DFT results

SiH<sub>3</sub>OC(CH<sub>3</sub>)(CHC(CH<sub>3</sub>)(O)) on CoSi(100) terminated by both Co and Si / optB88-vdW//rev-vdW-DF2 (remark: the same calculation in rev-vdW-DF2 missed its lab check; a lower, chelated state may have been missed) / binding energy to the surface (negative if bound) -2.84 eV / formation energy referenced to gas-phase CH<sub>4</sub>, H<sub>2</sub>O, SiH<sub>4</sub> and H<sub>2</sub> 2.16 eV
amorphous In-Ga-Zn oxide (In:Ga:Zn = 4:1:1), Zn atom (bonded to 4 O at 1.91 to 2.13 Å), defect-free, quenched sample 4 / r²SCAN with semicore states (remark: such values missed their lab check; a learned potential made the glass) / ⁶⁷Zn quadrupole coupling constant (C_Q) -28.2 MHz
first transition state of the Si-N bond-breaking wet-etch reaction between aqueous HCl and Si(NH<sub>2</sub>)<sub>2</sub>(OH)-NHSiH<sub>3</sub> (SiN_x cluster model), 3 further explicit waters, etchant at 1 mol/L, its parts already together, associative path; at this point: Si-O forms and 3 H transfers / B3LYP-D4/C-PCM / d(Si–N) for the bond to the leaving group 1.732 Å / unsigned wavenumber of the imaginary mode 424 1/cm / silicon–oxygen separation along the forming bond 1.830 Å / angle between the forming bond and the leaving-group bond 91 degrees
Pca2_1 HfO<sub>2</sub> (001) slab in vacuum (6 cation layers), polar direction c, 1×2 lateral cell, positive face capped with 2 OH⁻ and negative face with 2 H⁺, 2 Sc atoms on the Hf sublattice and 1 vacant O site per 52 Å² cell, dopants confined to the outermost cation layer of the negative-polarity face / r²SCAN+rVV10 (remark: not checked against measurements; sensitive to the arrangement of H) / doping-induced change in the vacuum level difference (positive polar surface minus negative polar surface) 0.03 eV
clean (100) surface of silicon with p(2×2) ordering of buckled dimers, surface Si atom (bonded to 3 Si, and to N of the adsorbate; 0.2 Å below the adsorbate-free surface's top heavy atom) beside intact adsorbed SiH3(NEt2), adsorbed at an areal density of 0.85/nm² / PBEsol ΔSCF on r²SCAN+rVV10 geometries (remark: its lab check passed, but had no case like this; at best metastable, as a reacted form is lower) / Si 2p3/2 BE (vs. E<sub>vac</sub> of the adsorbate-free surface, one-point calibration to experiment) 105.05 eV / Si 2p3/2 CLS relative to the substrate component 0.71 eV
a bilayer of α-In2Se3-type Ga2S3 (fourfold side down) on α-In2Se3-type Ga2S3 (fourfold side up) sliding from AcBbA BcCaB to AcBbA CaAbC stacking, sites lettered from the bottom, anions in capitals / rev-vdW-DF2 (remark: not checked against measurements) / cell parameter a (kept at the isolated-layer value) 3.616 Å / change in the potential step ΔV = V(vacuum above) − V(vacuum below) 24.6 mV / switchable out-of-plane polarization P_2D (half the absolute change in dipole per area) 0.109 pC/m / 2D elastic stiffness c<sub>11</sub> (single layer) 101.8 N/m / 2D elastic stiffness c<sub>12</sub> (single layer) 41.5 N/m
initially clean Al(111) after adsorption of 10.9 I atoms per nm², reaction HI(g) → I(surface) + 1/2 H2(g), cell area 0.83 nm² / rev-vdW-DF2//r²SCAN+rVV10 (remark: r2SCAN+rVV10 missed its lab check; a rebuilt layer, which a real surface needn't reach) / integral reaction energy at this coverage, averaged from zero coverage -1.17 eV
wurtzite AlN with Mg on 25% of the cation sites and Ta on 12.5% of the cation sites, (0001) film at 0% biaxial strain, one quasi-random Al30Mg12Ta6N48 cell / DFT (r2SCAN) (remark: not checked against measurements) / unit-cell parameter a 3.221 Å / c-axis lattice constant 5.063 Å
gas-phase reaction [Ga(iBu)3]2 → 2 Ga(iBu)3 / PBE0-D3(BJ) (remark: the dimer is a loose pair) / dissociation enthalpy ΔH at 298 K 30.6 kJ mol⁻¹ / molar reaction entropy Δ_rS_m at 298 K and 1 bar 188 J/(mol K)
otherwise H-covered Si(001) with a (2×1) reconstruction, reaction SiH2Cl2(g) → SiH2Cl* + Cl* (dissociative adsorption; SiH2Cl goes to the Ge atom and Cl to the Si atom) at the two atoms of one dimer (bare Si and bare Ge), surface supercell of 2.36 nm² / HSE06-D3(BJ)//r²SCAN+rVV10 (remark: not checked against measurements) / ΔE<sub>ads</sub> before reaction (negative if bound) -0.56 eV / energy of the product relative to the separated reactants -2.27 eV
gaseous ethane (C2H6), C atom (bonded to 3 H and C; one of 2 alike), isolated molecule / PBEsol ΔSCF on r²SCAN+rVV10 geometries / binding energy E<sub>b</sub> of the carbon 1s level with respect to the vacuum level on a scale anchored to one measured peak 290.76 eV / ΔE<sub>B</sub>(C 1s) relative to C bound to 4 H in CH<sub>4</sub>(g) -0.08 eV
H abstraction from CH<sub>3</sub>OH* to give CH<sub>2</sub>OH* and H* on Mo(110) bearing 1.7 PhEt per nm², 1.75 nm² cell, PhEt: ethylbenzene / optB88-vdW//rev-vdW-DF2 (remark: the same calculation in rev-vdW-DF2 missed its lab check on clean surfaces' barriers; the search may have missed a lower arrangement of the layer) / activation energy from the adsorbed reactant 0.70 eV / E<sub>TS</sub> − E(separately adsorbed products) 1.25 eV